Calculated properties

crystal	case	method	remark	result
the fcc Cu(111) / 1 atomic plane of rock-salt TiN(001) / fcc Cu(111) junction	listed from the bottom up, matched at 5:3:5 surface cells, strained by up to 2.3%, each crystal's close-packed rows turned from the last one's by 14° then 14°, the two leads aligned	r2SCAN	an idealized interface	electrons lost per unit area by the lower Cu (Bader analysis, negative if gained) -1.0 e/nm²; net Bader charge of the TiN normalised by interface area 1.8 e/nm²; net charge per unit area of the top Cu from Bader analysis -0.8 e/nm²
fcc-Cu(111)/C40-TaSi₂(0001) interface	bottom-up sequence, lattice matching 13:4 (surface cells), largest strain 2.4%, in-plane rotation of close-packed rows 14° per successive crystal	r2SCAN	an idealized interface	electrons lost per unit area by the lower Cu (Bader analysis, negative if gained) -1.6 e/nm²; areal net Bader charge of the upper TaSi₂ 1.6 e/nm²
the fcc Cu(111) / 2 atomic planes of bcc Ta(110) / fcc Cu(111) junction	listed from the bottom up, matched at 14:10:14 surface cells, strained by up to 2.1%, each crystal's close-packed rows turned from the last one's by 9° then 9°, the two leads twinned	r2SCAN	an idealized interface	electrons lost per unit area by the lower Cu (Bader analysis, negative if gained) -3.9 e/nm²; net Bader charge of the Ta normalized to interface area 7.9 e/nm²; net charge per unit area of the top Cu from Bader analysis -3.9 e/nm²
fcc Cu(111) / bcc Mo(001) junction	bottom-up sequence, lattice matching 9:5 (surface cells), largest strain 1.1%, in-plane rotation of close-packed rows 16° per successive crystal	r2SCAN	an idealized interface	electrons lost per unit area by the lower Cu (Bader analysis, negative if gained) -3.2 e/nm²; net charge per unit area of the top Mo from Bader analysis 3.2 e/nm²